Simulation summary

compound & case & functional & remark & core-level O 1s binding-energy shift (relative to its element's mean in the defect-free film, mean over 24 sites) [eV] & core-level O 1s binding-energy shift (relative to its element's mean in the defect-free film, lowest of 24 sites) [eV] & core-level O 1s binding-energy shift (relative to its element's mean in the defect-free film, highest of 24 sites) [eV] & core-level O 1s binding-energy shift (relative to its element's mean in the defect-free film, mean over the 5 sites where it's bonded to 1 Ga and 2 Zn) [eV] & core-level O 1s binding-energy shift (relative to its element's mean in the defect-free film, mean over the 6 sites where it's bonded to 1 In, 1 Ga and 1 Zn) [eV] \\
\hline
low-density amorphous structure of InGaZnO4 at 5.24 grams per cubic centimetre & O atom (of those within 4 Å) whose 1s level changes most at an O vacancy holding one H (charge +1) & HSE06 ΔSCF on r²SCAN geometries & not checked against measurements; a learned potential made the glass; without the cell's charged background, about 0.2 eV higher per unit of positive charge; some sites aren't minima in HSE06; some sites include a lasting rearrangement of the glass & 0.23 & -0.92 & 1.09 & 0.27 & 0.24 \\